Simulation summary

HISS predicts that interstitial Ru in monoclinic HfO2 in P21/c (net spin 2 μB at charge +2 and 1 μB at charge +1) (remark: the spin is unsure; such barriers missed their lab check, and real ones can be far lower) has a classical activation energy for electron capture at charge +2, from the CC diagram of 1.56 eV and an E_b (Marcus), electron capture, q = +2 of 1.44 eV.

DD-r²SCAN gives H_i in beta-Si3N4 (net spin moment: 0 μB for charge +1, 1 μB for charge 0, metastable defect configuration for charge +1) (remark: a lower electronic state was found; one charge is never the lowest (negative U); one vibration describes it poorly; such barriers missed their lab check, and real ones can be far lower) an E_b,p (classical, CC diagram, q = 0 before capture) of 0.09 eV.